{"formula": "H-terminated Si(111) with one H per top-layer Si atom", "case": "etch step (*Si)SiHF2 + HF(g) + H2O(g) → *SiH + H2O(g) + SiHF3(g) (HF breaking the last Si-Si back bond, with H2O as the proton's relay), lateral cell area of 1.15 nm²", "xc": "rev-vdW-DF2//r2SCAN+rVV10", "remark": "r2SCAN+rVV10 missed its lab check on barriers", "activation barrier (from the adsorbed state) [eV]": 1.06, "transition-state energy (relative to the separated reactants) [eV]": 0.30, "reverse barrier (from the adsorbed products) [eV]": 1.91}